Calculated properties

Within LDA, Ga and Gd co-doped wurtzite AlN (16.7% and 16.7% of cation sites, respectively) (stress-free, one Al32Ga8Gd8N48 SQS, homogeneous ferroelectric reversal along the path through the layered-hexagonal nonpolar reference) is found to have a spontaneous polarization Ps (half the switched charge along c) of 122.5 μC/cm².
Within PBEsol, wurtzite-structure Zn0.67Mg0.33O with 12.5% cation-site occupancy by aluminum and 6.25% charge-compensating metal-site vacancies (stress-free, one Zn23Mg16Al6O48 SQS, homogeneous ferroelectric reversal along the path through the layered-hexagonal nonpolar reference) is found to have a spontaneous polarization Ps (half the switched charge along c) of 80.4 μC/cm².
wurtzite ZnS with Mg on 41.7% of the cation sites (stress-free, one quasi-random Zn28Mg20S48 cell, uniform polarization reversal through the layered hexagonal structure) was studied in r²SCAN+rVV10, where its spontaneous polarization Ps (half the switched charge along c) equals 60.4 μC/cm², its average relative displacement of anions and cations on polarization reversal equals 1.567 Å and its path-averaged effective charge of an anion equals -1.99 e.